[r2SCAN] sodium calcium silicide Na10CaSi12 in No. 217: DOS effective mass md* of the conduction band = 2.2 m_0, conduction-band effective DOS at 300 K = 8.4e+19 per cm³, spacing of the two lowest CBs = 0.38 eV, effective mass of holes = 1.8 m_0, valence-band density-of-states effective mass = 4.4 m_0, effective density of states in the valence band at 300 K = 2.3e+20 per cm³
[r2SCAN] intermetallic CoPd4Cu in No. 123: n(Co 3d) per atom summed over filled states = 7.6, cobalt 3d band centre (filled states only, Fermi level at zero) = -2.85 eV, n(Pd 4d) per atom summed over filled states = 9.3, palladium 4d band centre (filled states only, Fermi level at zero) = -2.75 eV, n(Cu 3d) per atom summed over filled states = 9.8, copper 3d band centre (filled states only, Fermi level at zero) = -2.20 eV
[r2SCAN] strontium lanthanum iridium germanide SrLaIr2Ge4 in No. 38: incompressibility = 103 GPa
[r2SCAN] intermetallic Sc3CoRu2 in No. 123: 11 component of the elastic stiffness tensor in Voigt notation = 240 GPa, 12 component of the elastic stiffness tensor in Voigt notation = 75.6 GPa, 13 component of the elastic stiffness tensor in Voigt notation = 76.6 GPa, 33 component of the elastic stiffness tensor in Voigt notation = 235 GPa, 44 component of the elastic stiffness tensor in Voigt notation = 45.8 GPa, 66 component of the elastic stiffness tensor in Voigt notation = 50.6 GPa